{"formula": "BaSiAs₂", "sg": "I4̄2d, #122", "case": "at 300 K", "xc": "r²SCAN+rVV10", "frequency below which heat is carried in 100 nm grains (50%) [cm-1]": 63, "frequency below which heat is carried in 100 nm grains (90%) [cm-1]": 155}
{"formula": "Ba₂CuTeO₆", "sg": "P1̄, #2", "xc": "r²SCAN and HSE06", "static dielectric constant": 15.7}